DFT results

Within HSE06 hybrid DFT, Y<sub>7</sub>CoI<sub>12</sub> [R-3] is found to have a calculated maximum gap around the Fermi energy of 1.661 eV and a calculated gap between the highest occupied and lowest unoccupied levels of 0.831 eV.
The (11-20) face of Hf<sub>2</sub>CSb [R-3m] (thickness t = 8.5 Å) was studied in SOGGA, where its E<sub>vac</sub> − E<sub>F</sub> equals 4.06 eV.
Within DFT (PBEsol), Sn substituting for Bi in Zr6FeBi2 [P31m] (1 in 6) is found to have a DOS within ~0.4 eV of E<sub>F</sub> of 1.015 states/eV per atom.
Within PBEsol+U, F on the O site (FO) (site 4 of 5) in Li<sub>2</sub>UMo<sub>2</sub>O<sub>10</sub> [P-1] (5% F-doped) is found to have a total spin moment per cell of 1 μB and a max. atomic spin moment m<sub>s</sub> of 0.699 μB.
Al on the Si site (AlSi) (10-fold site) in MoSi<sub>2</sub> [Pnma] (1 in every 16 substituted) was studied in r2SCAN meta-GGA, where its ΔE<sub>sub</sub> equals 0.43 eV.
VCo<sub>2</sub>Ga<sub>3</sub> [P4/mmm] was studied in DFT-LDA, where its DOS within ~0.4 eV of E<sub>F</sub> equals 0.680 states/eV per atom.
Within PET-OMat-S (machine-learned potential), Se substituting for Mo in MoP2 [Cmc21] (1 in 12) is found to have a ΔE<sub>sub</sub> of 4.12 eV.
Within r²SCAN+rVV10, Pd on the Cu site (PdCu) in NbIrCu<sub>4</sub> [F-43m] (1 in every 16 substituted) is found to have a ΔE<sub>sub</sub> of 0.32 eV.
Within DFT (PBEsol), a neutral Pt vacancy (VPt) (site 1 of 4) in MgPt<sub>9</sub>Al<sub>2</sub> [P4/mmm] (48-site supercell) is found to have a DOS within ~0.4 eV of E<sub>F</sub> of 0.652 states/eV per atom.
Within PBEsol+DMFT, RuNi<sub>4</sub>Pd [P4/mmm] is found to have a max. long-lived d moment (PM state) of 0.372 μB, a largest instantaneous d-shell magnetic moment of 1.603 μB and a mass enhancement factor of 2.043.
Within r2SCAN meta-GGA, the (001) surface of Pt5PdCu6 [P2/m] (13.0 Å film) is found to have a surface formation energy of 1.58 J/m^2.
ZrNi<sub>2</sub>Cu [I4/mmm] was studied in DFT (PBEsol), where its lowest optical phonon frequency at Γ (imaginary shown as negative) equals 144.9 cm⁻¹.
Within DFT (PBEsol), a neutral B vacancy in Zr2BTe [P63/mmc] (32-atom cell, from the pure elements) is found to have an energy of formation of 1.81 eV.
Within r²SCAN+D3(BJ), a 2D sheet of HfZrV<sub>2</sub>Se<sub>8</sub> [C2/m] (2 monolayers) is found to have a cleaving energy of 0.42 J/m^2.
Within GFN1-xTB (tight binding), Se on the S site (SeS) (site 1 of 8) in TaW<sub>2</sub>MoS<sub>8</sub> [Cm] (1 in every 32 substituted) is found to have a DOS within ~0.4 eV of E<sub>F</sub> of 0.362 states/eV per atom.
Within DFT (PBEsol), the (100) surface of Rb2CuAuCl6 [I4/mmm] (7.0 Å film) is found to have a surface formation energy of 0.14 J/m^2.